r²SCAN + spin-orbit coupling gives free holes in MoVAlO₇ [Pnma] a largest ratio of power factor to scattering time at 600 K of 12 ×10¹⁰ W/(m K² s) and a largest ratio of power factor to scattering time at 900 K of 15 ×10¹⁰ W/(m K² s).
r²SCAN+rVV10 with HSE06 band edges predicts that O replacing F (OF) in AsSF [P2₁/m] (growth conditions most conducive to defect formation) (remark: further charges may be stable) has a formation energy (E_F = E_g/2) of 0.63 eV.